Calculated properties

Compound	Symmetry	Functional	Remark	Energy of mixing from Ti2VZn and Ti2NbZn in the P4/mmm structure [meV/atom]
Ti<sub>6</sub>NbV<sub>2</sub>Zn<sub>3</sub>	Cmmm, orthorhombic	AM05	doubtful: it includes the strain energy of another functional's geometry	8.822